When a Ga atom (bonded to 4 O at 1.81 to 2.05 Å and 1 Cl at 2.39 Å; bonded to the added Cl; 2.4 Å into the amorphous InGaZnO4 from the interface) at an O vacancy with added Cl (charge +1; 3.3 Å into the amorphous InGaZnO4 from the interface) in a stack of bilayer of a-SiO2 on top of a-InGaZnO4 is calculated with HSE06 ΔSCF (remark: atoms' shifts narrowly missed their lab check; one small model of the interface; includes a wider rearrangement of the stack), the change in the same atom's Ga 2p binding energy on introducing the defect is 0.61 eV.

When a Ga atom (neighbours O at 1.84, 1.89 and 1.90 Å; H at 1.55 Å; nearest metal Ga at 2.90 Å; 1.55 Å from the defect) at an O vacancy holding one H (charge +1; as H on metal; the missing O was bonded to 3 Ga; nearest metals Ga at 1.9 Å, Ga at 2.4 Å, Ga at 2.8 Å, Zn at 2.9 Å and Zn at 3.4 Å) in amorphous Ga-Zn oxide (Ga:Zn = 1:1) is calculated with r2SCAN ΔSCF (remark: not checked against measurements; a learned potential made the glass; without the cell's charged background, about 0.2 eV higher per unit of positive charge), the ΔEB(Ga 2p) with respect to the pristine-film Ga average is -0.18 eV.

When a metal with a share of the trapped electrons at an O vacancy holding one H (charge -1; with two electrons trapped on metals) in amorphous indium gallium zinc oxide with an atomic ratio of In:Ga:Zn = 2:1:2 is calculated with r2SCAN ΔSCF (remark: not checked against measurements; a learned potential made the glass; without the cell's charged background, about 0.2 eV higher per unit of positive charge; most sites may ionize in a larger cell; some sites aren't minima in HSE06; some sites include a lasting rearrangement of the glass; most sites are probably less stable than at charge +1), the Ga 2p core-level shift (CLS) averaged over 8 Ga sites and referenced to the mean Ga binding energy in the defect-free film is -0.50 eV, the lowest Ga 2p binding energy shift among 8 Ga sites with respect to the Ga average in the defect-free film is -0.70 eV, the highest gallium 2p binding-energy shift among the 8 sites occupied by gallium, with that element's mean in the defect-free film taken as zero is -0.32 eV, the In 3d core-level shift (CLS) averaged over 28 In sites and referenced to the mean In binding energy in the defect-free film is -0.31 eV, the lowest In 3d binding energy shift among 28 In sites with respect to the In average in the defect-free film is -0.82 eV and the highest indium 3d binding-energy shift among the 28 sites occupied by indium, with that element's mean in the defect-free film taken as zero is 0.08 eV.

We ran r2SCAN ΔSCF on a Ga atom (with a share of the trapped electrons; neighbours O at 1.90, 1.92 and 1.97 Å; nearest metal Ga at 2.52 Å; 4.04 Å from the defect) at interstitial H (charge -1; as a hydroxyl; nearest metals Zn at 2.3 Å, Ga at 2.5 Å, Ga at 3.1 Å, Zn at 3.4 Å and Ga at 3.4 Å) in amorphous GaZnO_x (Ga/Zn = 2/1) (remark: not checked against measurements; a learned potential made the glass; metals trap two of the electrons; without the cell's charged background, about 0.2 eV higher per unit of positive charge) and found that its ΔEB(Ga 2p) with respect to the pristine-film Ga average is -0.48 eV.

When a Ga atom (bonded to 4 O at 1.89 to 2.01 Å and 1 S at 2.24 Å; bonded to the added S; 0.7 Å into the amorphous InGaZnO4 from the interface) at an O vacancy with added S (charge 0; 2.6 Å into the amorphous InGaZnO4 from the interface) in a stack of bilayer of a-Al2O3 on top of a-InGaZnO4 is calculated with r2SCAN ΔSCF on HSE06 geometries (remark: atoms' shifts narrowly missed their lab check; one small model of the interface), the Ga 2p core-level shift with respect to the mean binding energy in the interior of a-InGaZnO4 without the defect is -0.12 eV.

We ran HSE06 ΔSCF on r2SCAN geometries on a Ga atom (with a share of the trapped electrons; neighbours O at 1.90, 1.90 and 1.91 Å; nearest metal In at 2.76 Å; 1.7 Å from the defect) at an O vacancy holding one H (charge -1; as H on metal; the missing O was bonded to 1 In and 2 Ga; nearest metals Ga at 1.7 Å, Ga at 1.9 Å, In at 1.9 Å, In at 3.2 Å and In at 3.3 Å) in amorphous InGaO_x (In/Ga = 2/1) (remark: not checked against measurements; a learned potential made the glass; it may ionize in a larger cell; metals trap two of the electrons, and in HSE06 such forms are almost never as stable as charge +1; without the cell's charged background, about 0.2 eV higher per unit of positive charge) and found that its ΔEB(Ga 2p) with respect to the pristine-film Ga average is -0.59 eV.

When substitutional tantalum on the gallium site (TaGa) in zinc-blende GaP (space group F-43m) (charge +2, atom: Ga with 4 P at 2.35 to 2.43 Å, 3.9 Å from the defect) is calculated with PBEsol ΔSCF on r2SCAN geometries (remark: such values missed their lab check, which had only other elements; one k-point can split like atoms by about 0.3 eV), the ΔEB(Ga 2p) relative to the perfect crystal is 0.58 eV.

When a Ga atom (neighbours O at 1.82, 1.83 and 1.86 Å; H at 1.61 Å; nearest metal Ga at 3.02 Å; 1.61 Å from the defect) at an O vacancy holding one H (charge +1; as H on metal; the missing O was bonded to 1 In and 2 Ga; nearest metals Ga at 1.7 Å, In at 2.1 Å, Ga at 2.3 Å, Ga at 3.2 Å and Ga at 3.4 Å) in amorphous In-Ga oxide (In:Ga = 1:5) is calculated with LAK ΔSCF on r2SCAN geometries (remark: not checked against measurements; a learned potential made the glass; without the cell's charged background, about 0.2 eV higher per unit of positive charge), the ΔEB(Ga 2p) with respect to the pristine-film Ga average is 0.48 eV.

We ran r2SCAN ΔSCF on a Ga atom (neighbours O at 1.80, 1.85, 1.85 and 1.86 Å; nearest metal In at 2.98 Å; 3.42 Å from the defect) at an O vacancy (charge +2; the missing O was bonded to 2 Ga and 1 Zn; nearest metals Ga at 1.7 Å, Ga at 2.3 Å, Zn at 2.5 Å, Ga at 3.4 Å and Zn at 3.7 Å) in amorphous indium gallium zinc oxide with an atomic ratio of In:Ga:Zn = 2:3:1 (remark: not checked against measurements; a learned potential made the glass; includes a lasting rearrangement of the glass; without the cell's charged background, about 0.2 eV higher per unit of positive charge) and found that its ΔEB(Ga 2p) with respect to the pristine-film Ga average is -0.01 eV.

When a Ga atom (neighbours O at 1.84, 1.86, 1.86 and 1.89 Å; nearest metal Ga at 3.22 Å; 2.24 Å from the defect) at interstitial H (charge +1; as a hydroxyl; nearest metals Ga at 2.2 Å, Ga at 2.4 Å, Ga at 2.5 Å, In at 2.9 Å and Ga at 3.3 Å) in amorphous InGaO_x (In/Ga = 1/2) is calculated with r2SCAN ΔSCF (remark: not checked against measurements; a learned potential made the glass; without the cell's charged background, about 0.2 eV higher per unit of positive charge), the ΔEB(Ga 2p) with respect to the pristine-film Ga average is 0.18 eV.

We ran r2SCAN ΔSCF on HSE06 geometries on a Ga atom (bonded to 1 F at 1.83 Å and 3 N at 1.92 to 1.93 Å; bonded to the added F; 1.1 Å into the Al0.25Ga0.75N from the interface at the Ga face (0001) of Al0.25Ga0.75N) at a Ga dangling bond (backed by three N) with added F (charge 0; 0.2 Å into the Al0.25Ga0.75N from the interface at the Ga face (0001) of Al0.25Ga0.75N) in a stack of Al2O3 on (0001)-oriented Al0.25Ga0.75N (remark: atoms' shifts narrowly missed their lab check; one small model of the interface; the glass has partly ordered) and found that its Ga 2p XPS chemical shift relative to the average binding energy inside defect-free Al0.25Ga0.75N is 0.50 eV.

We ran r2SCAN ΔSCF on a vacancy–boron defect pair (VAs–BGa) in zinc-blende GaAs (charge +3, atom: Ga with 3 As at 2.39 Å, 3.0 Å from the defect) (remark: such values missed their lab check, which had only other elements; one k-point can split like atoms by about 0.3 eV; less sure, as charge may have moved towards the hole) and found that its ΔEB(Ga 2p) relative to the perfect crystal is 1.15 eV and its final-state contribution to the Ga 2p core-level shift relative to the perfect crystal is -0.04 eV.

We ran LAK ΔSCF on r2SCAN geometries on a metal with a share of the trapped electrons at an O vacancy (charge 0) in amorphous In-Ga-Zn oxide (In:Ga:Zn = 4:2:3) (remark: not checked against measurements; a learned potential made the glass; some sites may ionize in a larger cell) and found that its Ga 2p core-level shift (CLS) averaged over 11 Ga sites and referenced to the mean Ga binding energy in the defect-free film is -0.37 eV, its lowest Ga 2p binding energy shift among 11 Ga sites with respect to the Ga average in the defect-free film is -0.72 eV, its highest gallium 2p binding-energy shift among the 11 sites occupied by gallium, with that element's mean in the defect-free film taken as zero is -0.07 eV and its site-to-site variation (1σ) in the Ga 2p core-level shift across the 11 sites where the atom in question is Ga is 0.22 eV.

We ran HSE06 ΔSCF on r2SCAN geometries on a Ga atom (with a share of the trapped electrons; neighbours O at 1.85, 1.87 and 1.96 Å; nearest metal Ga at 2.42 Å; 1.59 Å from the defect) at an O vacancy holding one H (charge -1; as H on metal; the missing O was bonded to 3 Ga; nearest metals Ga at 1.6 Å, Ga at 1.7 Å, Ga at 2.1 Å, Ga at 3.4 Å and Ga at 3.5 Å) in amorphous indium gallium zinc oxide with an atomic ratio of In:Ga:Zn = 1:4:1 (remark: not checked against measurements; a learned potential made the glass; metals trap two of the electrons, and in HSE06 such forms are almost never as stable as charge +1; without the cell's charged background, about 0.2 eV higher per unit of positive charge) and found that its ΔEB(Ga 2p) with respect to the pristine-film Ga average is -0.82 eV.

When a Ga atom (bonded to 2 O at 1.81 to 1.85 Å, 1 N at 2.20 Å and 1 Si at 2.48 Å; 1.3 Å from the defect's centre; 1.4 Å into the amorphous SiO2 from the interface at the N face (000-1) of GaN) at an O vacancy (charge 0; 1.7 Å into the amorphous SiO2 from the interface at the N face (000-1) of GaN) in a stack of polar-oriented GaN with SiO2 overlayers is calculated with HSE06 ΔSCF (remark: atoms' shifts narrowly missed their lab check; one small model of the interface; includes this model's interface dipole), the Ga 2p XPS chemical shift relative to the average binding energy inside defect-free GaN is -0.21 eV.

We ran LAK ΔSCF on r2SCAN geometries on a Ga atom (with a share of the trapped electrons; neighbours O at 1.84, 1.89 and 1.92 Å; nearest metal Ga at 2.38 Å; 2.28 Å from the defect) at interstitial H (charge -1; as a hydroxyl; nearest metals Ga at 2.3 Å, Ga at 2.4 Å, Ga at 2.6 Å, Ga at 2.7 Å and Zn at 3.1 Å) in amorphous GaZnO_x (Ga/Zn = 5/1) (remark: not checked against measurements; a learned potential made the glass; metals trap two of the electrons; without the cell's charged background, about 0.2 eV higher per unit of positive charge) and found that its ΔEB(Ga 2p) with respect to the pristine-film Ga average is -0.72 eV.

We ran LAK ΔSCF on r2SCAN geometries on a Ga atom (neighbours O at 1.83, 1.88 and 1.94 Å; H at 1.57 Å; nearest metal Zn at 3.04 Å; 1.57 Å from the defect) at an O vacancy with one H 4.2 Å away (charge -1; as H on metal; the missing O was bonded to 1 Ga and 3 Zn; the metals nearest to the vacant site are Zn at 1.4 Å, Zn at 1.4 Å, Zn at 1.6 Å, Zn at 3.4 Å and Zn at 3.4 Å) in amorphous indium gallium zinc oxide with an atomic ratio of In:Ga:Zn = 1:3:6 (remark: not checked against measurements; a learned potential made the glass; metals trap two of the electrons, and in HSE06 such forms are almost never as stable as charge +1; without the cell's charged background, about 0.2 eV higher per unit of positive charge) and found that its ΔEB(Ga 2p) with respect to the pristine-film Ga average is -0.27 eV.

We ran HSE06 ΔSCF on a Ga atom (bonded to 2 O at 1.84 to 1.97 Å and 2 N at 1.94 to 1.95 Å; 2.1 Å from the defect's centre; 0.3 Å into the GaN from the interface at the Ga face (0001) of GaN) at interstitial H (charge +1; 1.3 Å into the GaN from the interface at the Ga face (0001) of GaN) in a stack of Al2O3 on GaN(0001) (remark: atoms' shifts narrowly missed their lab check; one small model of the interface; the glass has partly ordered) and found that its Ga 2p XPS chemical shift relative to the average binding energy inside defect-free GaN is 1.26 eV.

When a Ga atom (with a share of the trapped electrons; neighbours O at 1.84, 1.91 and 1.91 Å; nearest metal In at 2.64 Å; 1.71 Å from the defect) at an O vacancy with one H 2.2 Å away (charge -1; as H on metal; the missing O was bonded to 1 In, 1 Ga and 1 Zn; the metals nearest to the vacant site are In at 1.6 Å, Ga at 1.7 Å, Zn at 2.5 Å, Zn at 2.7 Å and Ga at 3.7 Å) in a-InGaZnO4 is calculated with LAK ΔSCF on r2SCAN geometries (remark: not checked against measurements; a learned potential made the glass; metals trap two of the electrons, and in HSE06 such forms are almost never as stable as charge +1; without the cell's charged background, about 0.2 eV higher per unit of positive charge), the ΔEB(Ga 2p) with respect to the pristine-film Ga average is -0.16 eV.

We ran r2SCAN ΔSCF on a Ga atom (neighbours O at 1.81, 1.86, 1.87 and 1.88 Å; nearest metal Ga at 3.06 Å; 2.45 Å from the defect) at interstitial H (charge +1; as a hydroxyl; nearest metals Ga at 2.5 Å, Zn at 2.6 Å, Ga at 2.7 Å, In at 2.7 Å and In at 2.8 Å) in amorphous indium gallium zinc oxide with an atomic ratio of In:Ga:Zn = 1:1:2 (remark: not checked against measurements; a learned potential made the glass; includes a lasting rearrangement of the glass; without the cell's charged background, about 0.2 eV higher per unit of positive charge) and found that its ΔEB(Ga 2p) with respect to the pristine-film Ga average is 0.48 eV.

We ran HSE06 ΔSCF on a Ga atom (bonded to 3 N at 1.90 to 1.94 Å and 1 S at 2.25 Å; bonded to the added S; 1.6 Å into the GaN from the interface at the N face (000-1) of GaN) at an N dangling bond (backed by three Ga) with S in place of the N (charge 0; 0.6 Å into the GaN from the interface at the N face (000-1) of GaN) in a stack of Al2SiO5 on (0001)-oriented GaN (remark: atoms' shifts narrowly missed their lab check; one small model of the interface) and found that its change in the same atom's Ga 2p binding energy on introducing the defect is 0.02 eV.

When a Ga atom (with a share of the trapped electrons; neighbours O at 1.88, 1.88 and 1.90 Å; nearest metal Zn at 2.49 Å; 1.61 Å from the defect) at an O vacancy with one H 3.6 Å away (charge -1; as H on metal; the missing O was bonded to 1 Ga and 3 Zn; the metals nearest to the vacant site are Zn at 1.2 Å, Ga at 1.6 Å, Zn at 2.4 Å, Ga at 3.0 Å and Ga at 3.5 Å) in amorphous indium gallium zinc oxide with an atomic ratio of In:Ga:Zn = 1:3:2 is calculated with r2SCAN ΔSCF (remark: not checked against measurements; a learned potential made the glass; metals trap two of the electrons, and in HSE06 such forms are almost never as stable as charge +1; without the cell's charged background, about 0.2 eV higher per unit of positive charge), the ΔEB(Ga 2p) with respect to the pristine-film Ga average is -0.66 eV.

We ran r2SCAN ΔSCF on a sulfur–lithium defect pair (SO–LiGa) in β-Ga2O3 (space group C2/m) (charge -2, on the O site with 3 Ga at 1.84 to 1.94 Å and the Ga site with 4 O at 1.84 to 1.87 Å, atom: Ga with 5 O at 1.95 to 2.13 Å and 1 S at 2.24 Å, 2.2 Å from the defect) (remark: such values missed their lab check, which had only other elements) and found that its Ga 2p XPS chemical shift vs. the equivalent site in the defect-free crystal is -0.76 eV, its Ga 2p binding energy minus its site-averaged value in the defect-free lattice is -0.80 eV, its initial-state term of ΔEB(Ga 2p) (defective minus perfect crystal, same site) is -0.51 eV and its screening contribution to the Ga 2p binding-energy shift with respect to the corresponding site in the pristine crystal is -0.25 eV.

We ran r2SCAN ΔSCF on a Ga atom (with a share of the trapped electrons; neighbours O at 1.82, 1.85 and 1.88 Å; nearest metal In at 2.69 Å; 4.02 Å from the defect) at interstitial H (charge -1; as a hydroxyl; nearest metals In at 2.6 Å, In at 2.6 Å, In at 2.8 Å, In at 2.9 Å and Zn at 2.9 Å) in amorphous indium gallium zinc oxide with an atomic ratio of In:Ga:Zn = 10:1:1 (remark: not checked against measurements; a learned potential made the glass; metals trap two of the electrons, and in HSE06 such forms are almost never as stable as charge +1; includes a lasting rearrangement of the glass; without the cell's charged background, about 0.2 eV higher per unit of positive charge) and found that its ΔEB(Ga 2p) with respect to the pristine-film Ga average is -0.36 eV.